First-principles data

Crystal  Symmetry  System  experiment  Method  Remark  Result
I1 K3 S1  R3  -  -  r2SCAN+D4  -  second-order elastic constant C13 9.79 GPa; second-order elastic constant C33 15.80 GPa; second-order elastic constant C44 8.29 GPa; νH 0.305; longitudinal sound speed in the polycrystalline material 3.003 km s⁻¹; polycrystalline shear wave velocity 1.592 km s⁻¹
Mg6 S5 Te1  P3m1  -  -  GGA-PBEsol  -  second-order elastic constant C13 36.27 GPa; second-order elastic constant C33 85.79 GPa; second-order elastic constant C44 12.58 GPa; νH 0.363; longitudinal sound speed in the polycrystalline material 5.465 km s⁻¹; polycrystalline shear wave velocity 2.535 km s⁻¹
TaZrC2  R-3m  on the lattice of TaNbC2  -  GGA-PBEsol  -  second-order elastic constant C13 254.0 GPa; second-order elastic constant C33 630.0 GPa; second-order elastic constant C44 294.0 GPa; νH 0.238; longitudinal sound speed in the polycrystalline material 7.889 km s⁻¹; polycrystalline shear wave velocity 4.628 km s⁻¹
2H-tungsten(IV) sulfide  P6₃/mmc  -  -  optB88-vdW  -  second-order elastic constant C13 11.80 GPa; second-order elastic constant C33 53.36 GPa; second-order elastic constant C44 13.99 GPa; νH 0.230
CoRuAl2  P4/mmm  -  -  GGA-PBE  -  second-order elastic constant C13 131.1 GPa; second-order elastic constant C33 319.5 GPa; second-order elastic constant C44 123.1 GPa; νH 0.255; longitudinal sound speed in the polycrystalline material 6.909 km s⁻¹; polycrystalline shear wave velocity 3.963 km s⁻¹
C1 O4 Si1  I4₁md  -  -  GGA-PBEsol  -  second-order elastic constant C13 128.4 GPa; second-order elastic constant C33 187.7 GPa; second-order elastic constant C44 113.0 GPa; νH 0.303; longitudinal sound speed in the polycrystalline material 8.962 km s⁻¹; polycrystalline shear wave velocity 4.762 km s⁻¹
ordered In₀.₇₅Ga₀.₂₅Se₀.₅S₀.₅  P3m1  -  -  PBE+D3(BJ)  -  second-order elastic constant C13 12.52 GPa; second-order elastic constant C33 35.20 GPa; second-order elastic constant C44 10.19 GPa
intermetallic BaPtCd  P6̄m2  -  -  GGA-PBEsol  -  second-order elastic constant C13 31.37 GPa; second-order elastic constant C33 51.30 GPa; second-order elastic constant C44 20.49 GPa; orientationally averaged unscreened plasma frequency 3.743 eV; intraband plasma energy for polarisation parallel to the basal plane 4.130 eV; bare c-axis plasma frequency ωp,c 2.814 eV
niobium aluminum carbide (NbAlC₂)  P4/mmm  -  -  GGA-PBEsol  -  second-order elastic constant C13 142.1 GPa; second-order elastic constant C33 433.5 GPa; second-order elastic constant C44 147.8 GPa; νH 0.244; longitudinal sound speed in the polycrystalline material 9.052 km s⁻¹; polycrystalline shear wave velocity 5.264 km s⁻¹
C1 Hf1 N1 Ti1  P4/mmm  -  -  GGA-PBE  -  second-order elastic constant C13 107.3 GPa; second-order elastic constant C33 511.8 GPa; second-order elastic constant C44 166.7 GPa; orientationally averaged unscreened plasma frequency 5.845 eV; intraband plasma energy for polarisation parallel to the basal plane 5.812 eV; bare c-axis plasma frequency ωp,c 5.910 eV
bct elemental tin  I4/mmm  -  Sn (beta (white tin), I41/amd): Poisson's ratio = 0.33  r²SCAN  doubtful: it relaxed to a cell whose proportions differ from the given one's by over 8%  second-order elastic constant C13 47.06 GPa; second-order elastic constant C33 84.31 GPa; second-order elastic constant C44 6.45 GPa; νH 0.394
magnesium lead oxide (MgPbO₂)  P4mm  -  -  vdW-DF-cx  doubtful: it relaxed to a cell whose proportions differ from the given one's by over 8%  second-order elastic constant C13 16.65 GPa; second-order elastic constant C33 19.00 GPa; second-order elastic constant C44 6.32 GPa; νH 0.300
ordered AlSe₀.₅S₀.₅  P6̄m2  -  -  PBE+D3(BJ)  -  second-order elastic constant C13 9.61 GPa; second-order elastic constant C33 37.44 GPa; second-order elastic constant C44 8.65 GPa; νH 0.251
WC-type tantalum(IV) carbide  -  -  TaC (face centered cubic, Fm-3m): Poisson's ratio = 0.24  GGA-PBEsol  -  second-order elastic constant C13 149.8 GPa; second-order elastic constant C33 786.0 GPa; second-order elastic constant C44 86.88 GPa; νH 0.296; longitudinal sound speed in the polycrystalline material 5.988 km s⁻¹; polycrystalline shear wave velocity 3.222 km s⁻¹
intermetallic RhIrAl₂  P4/mmm  -  -  GGA-PBE  -  second-order elastic constant C13 168.0 GPa; second-order elastic constant C33 301.9 GPa; second-order elastic constant C44 117.8 GPa; νH 0.304; longitudinal sound speed in the polycrystalline material 5.662 km s⁻¹; polycrystalline shear wave velocity 3.005 km s⁻¹
intermetallic IrCu  P6̄m2  -  -  GGA-PBEsol  -  second-order elastic constant C13 157.3 GPa; second-order elastic constant C33 395.3 GPa; second-order elastic constant C44 61.55 GPa; orientationally averaged unscreened plasma frequency 6.081 eV; intraband plasma energy for polarisation parallel to the basal plane 6.759 eV; bare c-axis plasma frequency ωp,c 4.423 eV